We ran r2SCAN on V_O–S complex near the a-SiO2/a-InGaZnO4 interface (0.8 Å into the amorphous InGaZnO4 from interface 1) (remark: one site in one model; the glass itself may hold the carrier; the same calculation in HSE06 missed its lab check) and found that its (+2/0) charge transition level above the VBM of amorphous InGaZnO4 is 0.83 eV.